DFT results

ωB97M-V/SMD//B3LYP-D4 with 12 explicit outer waters run on aqueous conversion of [Sn(C2O4)(OH)2(H2O)2] and C2H2O4 into [Sn(C2O4)2(H2O)2] with elimination of 2 H2O, ligand, in any protonation state: oxalate (remark: not checked against measurements, and ωB97M-V/SMD's mean absolute error on binding constants is 2.5 log units) finished: log10 equilibrium constant (25 °C) = 4.0, standard free energy of reaction (ΔG°_r, 25 °C) = -22.7 kJ/mol
HSE06 (partly with r²SCAN force constants) + T-matrix and Boltzmann transport run on ZnInGaO4 (indium gallium zinc oxide) (R3m), Al_i, ordered model, q = +3, n_def = 1×10²⁰ cm⁻³, T = 300 K, BTE-RTA without phonon-carrier scattering (remark: the same calculation in r2SCAN missed its lab check on dopants that give free carriers; the defect's scattering is probably a little low; the real, disordered material conducts heat much less well) finished: cut-off frequency below which phonon modes account for 50% of the lattice heat conduction = 1.2 THz, Λph at 50% cumulative κph = 290 nm
HSE06 run on zinc-blende gallium arsenide (F-43m), Ru_Ga, ground-state structure at each charge state q (remark: the spin is unsure) finished: thermodynamic transition level ε(0/-1) relative to the valence band maximum at a hydrostatic volumetric strain of -1.5% = 1.069 eV, thermodynamic transition level ε(0/-1) relative to the valence band maximum at a hydrostatic volumetric strain of +1.5% = 1.041 eV, (0/-1) transition level above the valence band maximum under -2% biaxial (001) in-plane strain, for the lowest-energy orientation = 1.031 eV, (0/-1) transition level above the valence band maximum under +2% biaxial (001) in-plane strain, for the lowest-energy orientation = 0.828 eV, defect level E(0/-1) − Ev in the most stable orientation, uniaxially stressed along [110] to -1% strain = 0.982 eV, defect level E(0/-1) − Ev in the most stable orientation, uniaxially stressed along [110] to +1% strain = 1.043 eV
PBE0-D3(BJ) run on gas-phase reaction Ca(C5Me5)2 → Ca(C5Me5) + C5Me5 (remark: not checked against measurements) finished: ΔS_rxn at 298 K and 1 bar = 168 J/(mol K)